First-principles data

As measured, InAs (F-43m) has a surface energy of 0.43 J/m² (single crystal, (110) face, indentation). PET-MAD-S 1.6 (machine-learned potential) predicts that rocksalt InAs(001) (Fm-3m) (16.9 Å slab) has a γ_surf of 0.4 J/m2.